First-principles data

Formula & Space group & Case & Functional & Remark & Result & lab value \\
\hline
monoclinic HfSeTe & Cm & 2D sheet, N = 2 layers & rVV10 & - & N(E) within ~0.2 eV of E_F 0.191 states/eV per atom & - \\
Bi₂Se₂Te & - & sulfur-for-selenium substitution (3-fold site) in a sheet, doped with 25% sulfur & sX-LDA & doubtful & E_vac − E_CBM 4.74 eV & - \\
CaZrP & P4/nmm & - & GGA-PBEsol & - & E_form -1.00 eV/atom & - \\
tetragonal Au₂TaW₅ & P4̄m2 & - & PET-OMAD-S (machine-learned potential) & - & incompressibility 261 GPa & - \\
monoclinic CGeSi₂(100) surface & C2 & 17.2 Å thick film & LDA & - & ionization potential (IP) 5.14 eV & - \\
tetragonal Hf₂MoRu(110) surface & P4/mmm & 9.1 Å thick film & r2SCAN+SOC & - & workfunction 4.32 eV & - \\
La2VIr4Si3 & P-4m2 & Ge substituting for Si (5-fold site), 1 in 9 & r²SCAN & - & ΔE_sub 0.67 eV & - \\
tetragonal In₂Ir₂Sr(100) surface & I4/mmm & 9.0 Å thick film & GGA-PBEsol & - & surface energy γ 1.11 J m-2 & - \\
orthorhombic Cr₂V & Cmcm & - & r2SCAN-L & - & N(E) within ~0.2 eV of E_F 0.547 states/eV per atom & - \\
cubic AlNiRh₂(110) surface & Fm3̄m & 8.3 Å thick film & HSE & - & N(E) within ~0.2 eV of E_F 0.248 states/eV per atom; spin polarization near E_F -23.67 %; maximum spin magnetic moment on a single atom 1.359 μ_B & - \\
orthorhombic AgCa₂Si₃ & Fmmm & tin-for-silicon substitution (site 2 of 2), substitution level 1/12 & HSE & - & N(E) within ~0.4 eV of E_F 0.151 states/eV per atom & - \\
cubic F₆FeY(001) surface & Fm3̄m & 4.1 Å thick film & r²SCAN & - & maximum spin magnetic moment on a single atom 4.052 μ_B & - \\
monoclinic SeTi₂(100) surface & C2/m & 6.9 Å thick film & HSE & doubtful: it includes the strain energy of another functional's geometry & surface energy γ 1.06 J m-2 & - \\
rhombohedral Ag₂Cu₃(101̄1) surface & R3̄m & 4.7 Å thick film & GGA-PBEsol & - & N(E) within ~0.2 eV of E_F 0.278 states/eV per atom & - \\
In₄SSe₃ & - & neutral vacancy on the selenium sublattice (site 3 of 6) in a sheet, supercell of 32 atoms & PBEsol+D3 & doubtful & ionization potential (IP) 5.48 eV & - \\
Mg2Ni3As & P63/mmc & - & r²SCAN & - & unit cell dimension a 4.977 angstrom; cell parameter along the c axis 7.479 angstrom; density 6.202 g cm⁻³; mean nearest-neighbour distance 2.498 angstrom; minimum atomic pair distance r_min 2.382 angstrom & - \\
tetragonal Mg₂ZnZr₂(101) surface & I4/mmm & 9.3 Å thick film & HSE & doubtful: it includes the strain energy of another functional's geometry & surface energy γ 1.64 J m-2 & - \\
monoclinic vanadium pentoxide (V₂O₅) & P2₁/c & - & r2SCAN0 & - & calculated maximum gap around the Fermi energy 4.434 eV; calculated occupied-unoccupied gap 4.434 eV & V2O5 (orthorhombic, Pmmn): band gap 2.24 eV (semiconducting state, below transition temperature) \\
TiPt2Cu & I4/mmm & - & GGA-PBEsol & - & incompressibility 232 GPa & - \\
orthorhombic O₃VZn(100) surface & Pnma & 5.1 Å thick film & r²SCAN & - & E_vac − E_CBM 4.10 eV & - \\
Mg3CdSn2O8 & Imm2 & N substituting for O (next to 1 Cd, 2 Mg and 1 Sn), 1 in 16 & GGA-PBEsol & - & net magnetic moment of the simulation cell (spin only) 1 μ_B; maximum spin magnetic moment on a single atom 0.639 μ_B & - \\
LiCrBr4 & - & sheet & r²SCAN & - & unit cell dimension a 3.716 angstrom; lattice constant b 6.614 angstrom; thickness t measured between outermost atomic centres 2.904 angstrom & - \\
cubic CoCs₃H₆ & Fm3̄m & neutral vacancy on the cesium sublattice (6-fold site), supercell of 30 atoms & LDA & - & net magnetic moment of the simulation cell (spin only) 1 μ_B; maximum spin magnetic moment on a single atom 0.371 μ_B & - \\
orthorhombic Al₂Mo₃W₃ & Pmm2 & - & r2SCAN+SOC & - & N(E) within ~0.4 eV of E_F 0.405 states/eV per atom & - \\